Simulation summary

* Si:Hf0.5Zr0.5O2 in the antipolar Pbca phase, 6.25 cation% Si, on a (001) polar-phase template at -2% epitaxial strain, in its own energetically favored orientation, one Hf15Zr15Si2O64 quasirandom configuration: DFT (PBEsol) (remark: not checked against measurements) pseudocubic lattice parameter, shortest axis 4.918 angstrom, bpc (apc ≤ bpc ≤ cpc) 5.089 angstrom, max(apc, bpc, cpc) 5.177 angstrom
* monoclinic HfO2, space group P21/c, doped with calcium (3.12% of cation sites) and containing 1.56% compensating oxygen vacancies, on a (111) polar-phase template at +2% epitaxial strain, in its own energetically favored orientation, one Hf31CaO63 quasirandom configuration: r²SCAN+rVV10 (remark: not checked against measurements) pseudocubic lattice parameter, shortest axis 4.943 angstrom, bpc (apc ≤ bpc ≤ cpc) 5.107 angstrom, max(apc, bpc, cpc) 5.305 angstrom
* antipolar orthorhombic Hf0.5Zr0.5O2 (space group Pbca) in which gallium substitutes for 6.25% of the cations and fluorine for 3.12% of the anions, fully relaxed, single Hf15Zr15Ga2O62F2 SQS: r²SCAN+rVV10 (remark: not checked against measurements) pseudocubic lattice parameter, shortest axis 4.998 angstrom, bpc (apc ≤ bpc ≤ cpc) 5.063 angstrom, max(apc, bpc, cpc) 5.226 angstrom
* ZrO2:La,Gd (P21/c monoclinic), La on 6.25% and Gd on 6.25% of cation sites, compensating vacancies on 3.12% of O sites, fully relaxed, single Zr28La2Gd2O62 SQS: DFT (PBEsol) (remark: not checked against measurements) pseudocubic lattice parameter, shortest axis 5.183 angstrom, bpc (apc ≤ bpc ≤ cpc) 5.245 angstrom, max(apc, bpc, cpc) 5.321 angstrom